compound & case & functional & remark & result \\
\hline
the reaction SiI3CH3* → SiI2CH3* + I* on Si-terminated PtSi(011) (axes b < a < c) & - & harmonic transition-state theory on rev-vdW-DF2 & this method missed its lab check on barriers & log10 of the forward rate constant in s⁻¹ (200 °C) 11.7; log10 of the forward rate constant in s⁻¹ (300 °C) 11.9; log10 of the forward rate constant in s⁻¹ (400 °C) 12.1; log10 of the backward rate constant in s⁻¹ (300 °C, per site at unit coverages) -2.1; log10 of the reaction probability per collision from the gas (300 °C) -0.2 \\
reaction Ru(EtCp)(dmpd)* → Ru(cyclo[C(CHCH3)CHCHCHCH])(dmpd)* + H* on Ru(0001) precovered with 10.1 H per nm² & 1.59 nm² cell, dmpd: 2,4-dimethylpentadienyl & harmonic transition-state theory on r²SCAN+rVV10//rev-vdW-DF2 & the same calculation in rev-vdW-DF2 missed its lab check on clean surfaces' barriers; the search may have missed a lower arrangement of the layer; may be too fast, as any rise to the separated fragments isn't counted & log10 of the forward rate constant in s⁻¹ (200 °C) 9.2; log10 of the forward rate constant in s⁻¹ (300 °C) 9.8; log10 of the forward rate constant in s⁻¹ (400 °C) 10.2 \\
the reaction Ti(N(CH3)2)2(NH3)Cl2* → Ti(N(CH3)2)2Cl2* + NH3* on N/Ti-terminated TiN(100) & - & harmonic transition-state theory on r²SCAN+rVV10//rev-vdW-DF2 & the same calculation in rev-vdW-DF2 missed its lab check on barriers & log10 of the forward rate constant in s⁻¹ (200 °C) -0.4; log10 of the forward rate constant in s⁻¹ (300 °C) 2.1; log10 of the forward rate constant in s⁻¹ (400 °C) 3.8; log10 of the backward rate constant in s⁻¹ (300 °C, per site at unit coverages) 2.6 \\
Mo(OH)Cl$_4$* → MoCl$_4$* + OH* on hex. MoSi$_2$(10$\bar{1}$1) (Si-term.) & - & harmonic transition-state theory on r²SCAN+rVV10//rev-vdW-DF2 & the same calculation in rev-vdW-DF2 missed its lab check on barriers; the surface itself rearranges & log10 of the forward rate constant in s⁻¹ (200 °C) 5.9; log10 of the forward rate constant in s⁻¹ (300 °C) 7.3; log10 of the forward rate constant in s⁻¹ (400 °C) 8.3; log10 of the backward rate constant in s⁻¹ (300 °C, per site at unit coverages) 6.6 \\